Simulation summary

MgP2 (P43212), C on P's site, site 8b at 0.02 0.02 0.63, in the growth that favours it most by r²SCAN with HSE06 band edges -> defect formation energy with EF halfway between the VBM and CBM 2.39 eV
2H-WS2 (P63/mmc), Sn on S's site, in the growth that favours it most by r²SCAN+rVV10 with HSE06 band edges -> defect formation energy with EF halfway between the VBM and CBM 2.24 eV